Simulation summary

[PBEsol ΔSCF on r2SCAN+rVV10 geometries] CoSi₂(111) without adsorbates, its outer trilayer consisting of one Co plane between two Si planes, surface Co atom (bonded to 7 Si, and to C of the adsorbate; 0.5 Å below the adsorbate-free surface's top heavy atom) beside reacted CF2 (split into CF (on Co and Si) and F (on Si)), coverage = 0.91/nm2 (remark: its lab check passed, but had no case like this; its calibration, in a metal, may not carry over; other products may be lower): core-level Co 2p3/2 binding energy (from the Fermi level, calibrated to one measured line) = 778.38 eV
[RPBE ΔSCF on r2SCAN+rVV10 geometries] clean Co(0001), surface Co atom (bonded to 9 Co, and to C of the adsorbate; 0.2 Å above the adsorbate-free surface's top heavy atom; one of 2 alike) beside reacted W(CO)6 (split into C5O5W (on Co) and CO (on Co)), coverage = 1.19/nm2 (remark: its lab check passed, but had no case like this; its calibration, in a metal, may not carry over; other products may be lower; about the mean of a spin-split line): core-level Co 2p3/2 binding energy (from the Fermi level, calibrated to one measured line) = 778.09 eV